Calculated properties

compound & case & functional & remark & isotropic ⁷³Ge hyperfine constant [MHz] & uniaxial part (A∥ − A_iso)/2 of the Ge-73 hyperfine tensor [MHz] \\
\hline
diamond-cubic Ge & Fe interstitial, at the measured lattice, charge +1, spin 3/2, about C3v symmetry, nucleus: Ge with 4 Ge at 2.45 to 2.53 Å and 1 Fe at 2.79 Å, 2.79 Å from the atom with the most spin, mean of 3 alike & r²SCAN on HSE06 geometries & the isotropic part lacks core polarization & -4.01 & -0.51 \\